Relaxed structures from a DFT study of Ga on Si's site at the Si core of the 90° Shockley partial in SiC (F-43m)

They can include metastable forms and reference structures, such as a clean host or a free molecule. Learned potentials proposed many of the starting structures, and made any amorphous part.

The defect in the dipole's cell (C288GaSi287, charge +2, net moment 1 μB), relaxed in r2SCAN:
576
Lattice="15.0888 -15.1411 0.0158 16.9147 15.1411 -0.0209 0 0 12.3218" pbc="T T T"
C 8.442 -7.888 0.014
Si 15.607 -7.254 0.006
Si 20.908 -7.247 0.006
C 15.642 -5.363 0.007
C 20.927 -5.378 0.009
Si 22.701 -4.781 0.025
Si 6.6 -4.718 0.006
Si 12.085 -4.719 0.003
Si 17.431 -4.735 0.005
C 22.752 -2.898 0.025
C 27.849 -2.913 0.006
C 12.178 -2.819 0.003
C 17.533 -2.846 0.003
Si 14.023 -2.2 0.005
C 7.823 -0.345 0.028
C 14.262 -0.312 0.005
Si 6.085 0.379 0.043
C 16.269 2.211 0.001
C 27.272 2.157 0.002
C 11.064 2.357 0.007
Si 18.077 2.842 -0.004
Si 12.828 2.911 0.008
C 18.15 4.732 0.001
C 23.548 4.678 0.027
C 7.579 4.818 -0.008
C 12.866 4.771 0.011
Si 19.949 5.35 0.004
Si 25.351 5.324 0.002
Si 9.349 5.41 0
Si 14.633 5.384 0.006
C 19.966 7.249 0
C 9.343 7.256 0.005
C 14.638 7.259 0.007
Si 11.109 7.864 0.024
Si 16.403 7.889 0
Si 21.755 7.876 0.004
C 11.084 9.723 0.05
C 16.368 9.778 -0.006
C 21.731 9.781 -0.008
Si 12.831 10.361 0.006
Si 18.132 10.407 -0.011
Si 10.929 0.523 0.13
Si 23.544 2.752 0.064
Si 24.523 -2.32 0.171
C 25.058 -0.498 0.605
C 26.593 -0.491 1.313
Si 8.78 0.527 1.297
C 13.06 -12.936 1.539
Si 14.818 -12.294 1.542
C 14.743 -10.406 1.544
C 20.035 -10.363 1.534
Si 11.131 -9.808 1.549
Si 16.507 -9.768 1.544
C 11.13 -7.889 1.546
C 16.493 -7.885 1.545
C 21.775 -7.869 1.548
Si 12.928 -7.256 1.547
Si 18.262 -7.25 1.545
C 12.962 -5.351 1.548
C 18.292 -5.37 1.545
C 7.55 -5.308 1.544
Si 9.368 -4.682 1.519
Si 14.769 -4.731 1.548
Si 20.066 -4.75 1.549
C 20.146 -2.868 1.542
C 3.829 -2.821 1.549
C 9.411 -2.753 1.475
C 14.87 -2.836 1.55
Si 11.321 -2.169 1.535
Si 16.691 -2.206 1.542
C 22.168 -0.382 1.49
C 16.922 -0.319 1.527
Si 18.755 0.311 1.499
Si 30.181 0.313 1.5
C 3.268 2.231 1.527
C 13.64 2.226 1.547
C 18.955 2.198 1.529
C 8.452 2.336 1.499
Si 26.27 2.724 1.549
Si 20.793 2.802 1.533
Si 4.984 2.916 1.517
Si 15.427 2.855 1.544
Si 10.209 2.964 1.546
C 15.494 4.739 1.545
C 20.844 4.706 1.542
C 26.245 4.663 1.536
C 10.221 4.805 1.549
Si 6.696 5.425 1.523
Si 17.276 5.368 1.542
C 22.667 7.246 1.547
C 17.291 7.259 1.541
Si 13.751 7.879 1.549
Si 19.071 7.886 1.539
C 13.717 9.754 1.548
C 19.043 9.784 1.532
Si 15.466 10.397 1.534
Si 20.821 10.419 1.531
C 15.378 12.283 1.519
Si 17.116 12.928 1.515
C 16.909 14.822 1.499
Si 23.547 -7.28 1.557
Si 7.544 -7.245 1.557
C 23.543 -5.438 1.563
Si 25.293 -4.831 1.628
Si 21.923 -2.27 1.555
Si 26.967 -2.326 1.553
Si 5.609 -2.161 1.557
C 5.32 -0.266 1.592
C 11.705 -0.296 1.594
Si 3.475 0.35 1.551
Si 13.487 0.343 1.561
Si 22.653 5.321 1.566
Si 11.994 5.392 1.552
C 11.991 7.25 1.56
C 25.264 -2.99 1.716
C 24.384 2.106 1.655
Si 23.918 0.232 1.868
Si 8.596 -2.125 3.043
C 9.109 -0.283 2.974
C 29.288 -0.336 3.002
Si 21.337 0.268 3.019
Si 27.404 0.265 2.958
Si 7.581 2.972 3.036
C 15.72 -12.926 3.082
Si 17.462 -12.279 3.084
C 12.054 -10.424 3.085
C 17.398 -10.4 3.085
Si 13.835 -9.782 3.084
Si 19.148 -9.753 3.083
C 8.443 -7.891 3.094
C 13.824 -7.887 3.085
C 19.133 -7.886 3.086
Si 15.607 -7.256 3.085
Si 20.894 -7.263 3.087
Si 10.237 -7.242 3.085
C 15.643 -5.365 3.086
C 20.902 -5.41 3.09
C 10.257 -5.313 3.077
Si 22.669 -4.839 3.095
Si 6.653 -4.656 3.088
Si 12.079 -4.711 3.09
Si 17.43 -4.736 3.086
C 22.674 -3.016 3.091
C 27.852 -2.9 3.1
C 12.157 -2.805 3.1
C 17.529 -2.848 3.083
C 6.649 -2.675 3.083
Si 2.867 -2.206 3.078
Si 14.018 -2.195 3.094
Si 19.322 -2.223 3.08
C 2.628 -0.311 3.069
C 14.273 -0.308 3.111
C 19.538 -0.335 3.058
Si 0.822 0.325 3.059
Si 16.096 0.326 3.085
Si 10.878 0.361 3.129
C 11.018 2.244 3.076
C 16.279 2.212 3.081
C 21.655 2.155 3.096
C 27.248 2.162 3.061
C 5.831 2.349 3.065
Si 18.085 2.841 3.075
Si 29.035 2.818 3.055
Si 12.796 2.865 3.087
C 12.847 4.74 3.089
C 18.157 4.734 3.079
C 23.546 4.677 3.127
C 7.579 4.814 3.056
Si 25.352 5.32 3.084
Si 9.345 5.414 3.083
Si 14.622 5.368 3.086
Si 19.956 5.354 3.082
C 14.63 7.247 3.087
C 9.339 7.261 3.088
C 19.977 7.261 3.078
Si 11.11 7.856 3.106
Si 16.398 7.883 3.081
Si 21.771 7.895 3.082
C 11.092 9.705 3.131
C 16.362 9.77 3.075
C 21.764 9.823 3.071
Si 12.829 10.362 3.094
Si 18.125 10.402 3.07
C 18.029 12.294 3.058
Si 14.468 12.917 3.051
Si 5.992 0.507 3.168
Si 23.533 2.753 3.185
Si 24.356 -2.345 3.268
C 23.842 -0.512 3.732
Si 8.131 0.524 4.296
C 22.301 -0.501 4.405
C 26.737 -0.38 4.544
C 13.043 -12.939 4.617
Si 14.808 -12.298 4.621
C 14.737 -10.41 4.626
C 20.033 -10.363 4.631
Si 11.151 -9.787 4.627
Si 16.502 -9.771 4.625
C 11.141 -7.879 4.623
C 16.489 -7.887 4.627
C 21.777 -7.872 4.627
Si 12.935 -7.252 4.625
Si 18.258 -7.253 4.626
Si 23.547 -7.273 4.642
Si 7.544 -7.246 4.634
C 12.969 -5.352 4.625
C 18.286 -5.376 4.628
C 23.544 -5.423 4.648
C 7.55 -5.31 4.628
Si 20.059 -4.763 4.628
Si 9.364 -4.68 4.628
Si 14.773 -4.731 4.627
C 20.132 -2.891 4.624
C 3.812 -2.834 4.613
C 14.876 -2.839 4.629
C 9.4 -2.743 4.632
Si 21.905 -2.326 4.613
Si 26.961 -2.271 4.63
Si 5.58 -2.166 4.612
Si 16.693 -2.206 4.625
C 5.184 -0.289 4.643
C 16.921 -0.319 4.625
Si 3.418 0.343 4.615
Si 18.734 0.315 4.605
Si 30.152 0.31 4.562
C 3.259 2.23 4.612
C 13.634 2.223 4.629
C 18.943 2.203 4.619
C 8.437 2.327 4.565
Si 20.773 2.816 4.621
Si 26.341 2.803 4.634
Si 4.978 2.917 4.616
Si 10.2 2.918 4.61
Si 15.424 2.85 4.622
C 15.492 4.736 4.624
C 20.838 4.717 4.627
C 26.281 4.707 4.619
C 10.215 4.775 4.616
Si 22.647 5.333 4.647
Si 6.698 5.416 4.603
Si 11.987 5.38 4.632
Si 17.275 5.364 4.621
C 11.987 7.241 4.641
C 17.289 7.255 4.62
C 22.664 7.252 4.627
Si 13.749 7.871 4.628
Si 19.07 7.881 4.618
C 13.717 9.744 4.627
C 19.038 9.778 4.609
Si 15.463 10.396 4.613
Si 20.815 10.411 4.608
C 15.372 12.286 4.598
Si 17.11 12.928 4.593
C 16.892 14.822 4.571
Si 25.302 -4.821 4.685
C 25.279 -2.971 4.74
Si 11.294 -2.161 4.66
C 11.582 -0.272 4.71
Si 13.439 0.344 4.658
C 24.559 2.14 4.74
Si 24.989 0.259 4.952
C 7.798 -0.292 5.966
Si 21.509 0.259 6.049
Si 8.317 -2.156 6.101
C 19.625 -0.339 6.105
C 29.367 -0.339 6.121
Si 0.803 0.324 6.146
Si 27.569 0.263 6.078
Si 6.04 0.364 6.139
C 21.687 2.156 6.138
C 5.879 2.252 6.135
Si 7.588 2.954 6.112
C 7.578 4.799 6.135
Si 18.126 10.403 6.149
C 18.033 12.296 6.138
Si 14.473 12.907 6.139
C 15.715 -12.927 6.163
Si 17.457 -12.278 6.162
C 12.057 -10.417 6.169
C 17.399 -10.397 6.167
Si 13.836 -9.779 6.168
Si 19.149 -9.742 6.165
C 8.443 -7.89 6.174
C 13.824 -7.883 6.168
C 19.14 -7.872 6.168
Si 10.241 -7.251 6.164
Si 15.607 -7.254 6.168
Si 20.907 -7.248 6.168
C 15.642 -5.363 6.169
C 20.927 -5.379 6.171
C 10.27 -5.336 6.154
Si 22.7 -4.781 6.186
Si 6.6 -4.716 6.165
Si 12.087 -4.722 6.167
Si 17.431 -4.734 6.168
C 22.752 -2.898 6.186
C 27.848 -2.915 6.167
C 6.523 -2.817 6.154
C 12.184 -2.825 6.171
C 17.533 -2.845 6.165
Si 2.873 -2.211 6.157
Si 14.026 -2.201 6.171
Si 19.333 -2.22 6.156
C 2.621 -0.316 6.16
C 14.273 -0.315 6.179
Si 16.083 0.324 6.161
C 16.271 2.21 6.164
C 27.272 2.156 6.163
C 11.068 2.348 6.161
Si 18.077 2.841 6.158
Si 23.544 2.752 6.225
Si 29.045 2.828 6.151
Si 12.825 2.905 6.166
C 18.151 4.731 6.163
C 23.549 4.677 6.187
C 12.865 4.767 6.171
Si 19.949 5.349 6.165
Si 25.352 5.322 6.162
Si 9.346 5.401 6.154
Si 14.63 5.381 6.166
C 9.34 7.249 6.162
C 19.965 7.249 6.161
C 14.636 7.256 6.168
Si 11.106 7.86 6.183
Si 16.401 7.887 6.16
Si 21.754 7.876 6.164
C 11.082 9.719 6.21
C 16.364 9.774 6.154
C 21.73 9.781 6.151
Si 12.829 10.358 6.166
Si 24.523 -2.321 6.331
Si 10.9 0.507 6.29
C 25.058 -0.498 6.766
Si 8.774 0.524 7.309
C 26.593 -0.492 7.474
C 9.394 -2.744 7.619
C 8.454 2.333 7.627
C 13.059 -12.936 7.703
Si 14.816 -12.294 7.706
C 14.742 -10.407 7.707
C 20.04 -10.377 7.698
Si 11.131 -9.808 7.711
Si 16.506 -9.768 7.707
C 11.13 -7.89 7.708
C 16.492 -7.885 7.708
C 21.777 -7.88 7.705
Si 12.928 -7.257 7.71
Si 23.547 -7.285 7.715
Si 7.544 -7.248 7.715
Si 18.262 -7.25 7.708
C 12.963 -5.353 7.712
C 18.291 -5.37 7.708
C 23.542 -5.441 7.722
C 7.548 -5.313 7.701
Si 20.066 -4.751 7.71
Si 9.363 -4.678 7.67
Si 14.769 -4.732 7.711
C 20.146 -2.868 7.704
C 3.82 -2.828 7.704
C 14.871 -2.837 7.715
Si 21.923 -2.271 7.716
Si 26.966 -2.327 7.714
Si 5.6 -2.195 7.706
Si 11.316 -2.164 7.695
Si 16.692 -2.206 7.705
C 22.168 -0.382 7.65
C 5.308 -0.296 7.706
C 16.925 -0.319 7.693
Si 3.435 0.347 7.688
Si 13.473 0.335 7.73
Si 18.756 0.311 7.663
Si 30.177 0.312 7.666
C 3.272 2.228 7.686
C 13.634 2.221 7.71
C 18.955 2.198 7.692
Si 26.27 2.723 7.71
Si 20.793 2.801 7.695
Si 4.994 2.906 7.655
Si 15.421 2.851 7.706
Si 10.203 2.966 7.686
C 15.491 4.736 7.706
C 20.844 4.705 7.703
C 26.245 4.662 7.697
C 10.22 4.806 7.704
Si 22.653 5.32 7.726
Si 6.702 5.41 7.677
Si 11.992 5.391 7.709
Si 17.274 5.366 7.703
C 11.99 7.25 7.72
C 22.666 7.244 7.707
C 17.289 7.257 7.701
Si 13.75 7.878 7.709
Si 19.069 7.882 7.699
C 13.716 9.753 7.71
C 19.038 9.78 7.692
Si 15.465 10.396 7.695
Si 20.816 10.41 7.689
C 15.376 12.282 7.681
Si 17.113 12.927 7.677
C 16.903 14.821 7.67
Si 25.292 -4.833 7.788
C 11.698 -0.297 7.763
C 24.384 2.105 7.816
C 25.264 -2.991 7.877
Si 23.918 0.232 8.029
C 8.919 -0.287 9.01
Si 27.403 0.265 9.12
C 15.727 -12.926 9.244
Si 17.468 -12.278 9.245
C 12.053 -10.424 9.247
C 17.401 -10.402 9.246
Si 13.834 -9.782 9.246
Si 19.153 -9.76 9.244
C 13.824 -7.888 9.247
C 19.136 -7.892 9.247
Si 15.607 -7.256 9.247
Si 20.897 -7.269 9.246
Si 10.234 -7.239 9.245
C 15.643 -5.366 9.248
C 20.903 -5.415 9.25
C 10.252 -5.305 9.235
Si 6.646 -4.672 9.243
Si 17.43 -4.736 9.247
C 17.53 -2.849 9.245
C 6.634 -2.708 9.231
Si 2.874 -2.211 9.24
Si 19.323 -2.223 9.241
Si 8.549 -2.13 9.179
C 2.649 -0.31 9.237
C 19.54 -0.336 9.22
C 29.286 -0.336 9.167
Si 0.826 0.326 9.226
Si 16.094 0.325 9.249
Si 21.337 0.268 9.181
Si 10.81 0.378 9.246
Si 5.841 0.496 9.228
C 16.276 2.211 9.243
C 27.247 2.162 9.222
C 5.868 2.301 9.22
C 10.996 2.255 9.232
Si 18.083 2.839 9.236
Si 29.035 2.818 9.217
Si 7.623 2.947 9.191
Si 12.785 2.865 9.242
C 12.844 4.742 9.249
C 18.155 4.733 9.24
C 7.581 4.797 9.212
Si 25.352 5.32 9.245
Si 9.347 5.413 9.241
Si 14.62 5.368 9.245
Si 19.954 5.352 9.243
C 14.63 7.248 9.247
C 9.338 7.26 9.247
C 19.974 7.258 9.239
Si 16.398 7.883 9.241
Si 21.768 7.89 9.243
C 16.363 9.771 9.236
C 21.758 9.815 9.23
Si 18.126 10.402 9.23
C 18.034 12.296 9.219
Si 14.468 12.917 9.213
C 8.441 -7.891 9.254
Si 22.67 -4.841 9.256
Si 12.076 -4.709 9.251
C 22.675 -3.017 9.252
C 27.852 -2.9 9.262
C 12.15 -2.805 9.262
Si 14.014 -2.196 9.256
C 14.27 -0.309 9.275
C 21.656 2.154 9.258
Si 23.533 2.753 9.346
C 23.545 4.677 9.288
Si 11.11 7.856 9.266
C 11.092 9.705 9.292
Si 12.829 10.362 9.255
Si 24.356 -2.345 9.429
C 23.842 -0.513 9.893
C 22.302 -0.502 10.566
C 26.736 -0.38 10.705
Si 30.156 0.31 10.725
Ga 8.39 0.511 10.687
C 16.901 14.823 10.735
C 13.046 -12.938 10.778
Si 14.812 -12.298 10.782
C 14.739 -10.41 10.787
C 20.046 -10.376 10.787
Si 11.149 -9.785 10.788
Si 16.504 -9.771 10.786
C 11.14 -7.875 10.784
C 16.49 -7.888 10.787
C 21.781 -7.876 10.787
Si 12.934 -7.251 10.786
Si 18.26 -7.254 10.786
Si 23.549 -7.273 10.804
Si 7.543 -7.247 10.795
C 12.967 -5.352 10.785
C 18.287 -5.377 10.788
C 23.545 -5.423 10.809
C 7.546 -5.313 10.788
Si 20.06 -4.764 10.787
Si 25.302 -4.82 10.847
Si 9.356 -4.672 10.785
Si 14.772 -4.731 10.788
C 20.133 -2.892 10.784
C 3.828 -2.825 10.776
C 14.875 -2.84 10.789
C 9.378 -2.725 10.787
Si 21.905 -2.327 10.774
Si 26.961 -2.27 10.791
Si 5.61 -2.192 10.769
Si 11.273 -2.164 10.813
Si 16.693 -2.206 10.785
C 5.33 -0.285 10.783
C 11.518 -0.264 10.845
C 16.923 -0.32 10.785
Si 18.735 0.314 10.766
Si 3.45 0.355 10.777
Si 13.424 0.351 10.805
C 3.28 2.232 10.77
C 13.624 2.227 10.787
C 18.942 2.203 10.779
C 8.45 2.421 10.759
Si 20.773 2.816 10.782
Si 26.341 2.804 10.795
Si 5.003 2.906 10.793
Si 15.421 2.851 10.781
Si 10.206 2.955 10.775
C 15.49 4.737 10.785
C 20.837 4.716 10.787
C 26.281 4.708 10.78
C 10.227 4.801 10.781
Si 22.646 5.332 10.808
Si 6.708 5.41 10.765
Si 11.994 5.392 10.792
Si 17.275 5.365 10.781
C 11.992 7.25 10.803
C 17.29 7.257 10.781
C 22.663 7.251 10.788
Si 13.753 7.876 10.789
Si 19.071 7.882 10.779
C 13.72 9.748 10.789
C 19.042 9.781 10.771
Si 15.466 10.399 10.775
Si 20.82 10.411 10.77
C 15.377 12.289 10.759
Si 17.115 12.93 10.757
C 25.279 -2.971 10.901
C 24.559 2.14 10.901
Si 24.989 0.259 11.113
Si 21.51 0.259 12.21
Si 27.569 0.264 12.238
C 15.723 -12.926 12.321
Si 17.465 -12.279 12.327
C 12.057 -10.416 12.329
C 17.402 -10.398 12.325
Si 13.837 -9.778 12.328
Si 19.153 -9.742 12.323
C 13.824 -7.883 12.328
C 19.142 -7.873 12.325
Si 10.239 -7.247 12.324
C 10.266 -5.329 12.313
C 6.527 -2.823 12.321
Si 2.889 -2.208 12.323
Si 8.325 -2.174 12.307
Si 19.334 -2.221 12.316
C 2.668 -0.311 12.319
C 19.626 -0.339 12.265
C 29.368 -0.339 12.28
Si 0.825 0.326 12.303
Si 16.082 0.325 12.316
C 21.687 2.156 12.299
C 5.893 2.259 12.316
Si 29.046 2.829 12.311
Si 7.598 2.977 12.296
C 18.044 12.302 12.299
Si 14.474 12.909 12.3
